## yttrium scandium nitride YScN2 (R-3m), (10-10) surface plane, 3.8 Å film
DFT-HSE06 results
electron affinity (EA): 1.64 eV

## PtCu3 (Pm-3m), Cd substituting for Pt, 1 in 8
DFT-r2SCAN results
a-axis length: 3.694 Å
average distance from the impurity site to the 12 nearest atoms: 2.644 Å
relative variation of the volume per atom: 0.893 %

## orthorhombic PdSi, Pd-site Ti, 1 in 16
MACE-MPA-0 (machine-learned potential) results
ΔE_sub: 0.44 eV

## Bi2STeI2 (Pm), two-dimensional crystal, 1 layer
r2SCAN+D3(BJ) results
cleavage energy: 0.21 J/m2

## Ag2GeS3 (Cmc21), S-site Br (next to 1 Ge), 1 in 24
r2SCAN+SOC results
remark: doubtful: it includes the strain energy of another functional's geometry
ΔE_sub: 0.47 eV

## Ca6FeN5 (P63/mcm)
mBEEF results
N(E) within ~0.4 eV of E_F: 0.198 states/eV per atom
spin polarisation near the Fermi level: 99.71 %
maximum spin magnetic moment on a single atom: 2.408 μB

## indium gallium nitride InGa3N4 (R3m), neutral missing Ga atom (site 1 of 3), 32-atom cell
DFT-HSE06 results
remark: doubtful: two programs disagree under PBEsol
total spin magnetic moment of the cell: 3 μB

## magnesium mercury telluride MgHg2Te3 (Cmc21), (100) surface plane, 20.6 Å film
DFT-PBEsol results
calculated band gap E_g: 0.80 eV